DFT results

Within r2SCAN, an H atom (neighbours In at 1.80 Å (which has 4 O), In at 2.12 Å (5 O); nearest O at 2.27 and 2.66 Å) at an O vacancy with one H 3.1 Å away (charge -1; as H on metal; the missing O was bonded to 4 In; the metals nearest to the vacant site are In at 1.7 Å, In at 1.9 Å, In at 2.2 Å, In at 3.1 Å and In at 3.7 Å) in amorphous 10:1:1 indium-gallium-zinc oxide (remark: such values missed their lab check, which had only other elements; a learned potential made the glass; it may ionize in a larger cell; metals trap two of the electrons, and in HSE06 such forms are almost never as stable as charge +1) is found to have a quadrupole coupling C_Q of ²H of 0.064 MHz and a field-gradient asymmetry η of 0.10.